Simulation summary

Task: estimate the PBEsol result for NiPt2PdGe2 in P3m1, No. 156 (+1.5% uniaxial strain along [1-100]).
Answer: DOS within ~0.2 eV of EF 0.409 states/eV per atom, E(ε) − E(0) 1.390 meV atom⁻¹ and uniaxial stress (+ tensile, − compressive) 1.990 GPa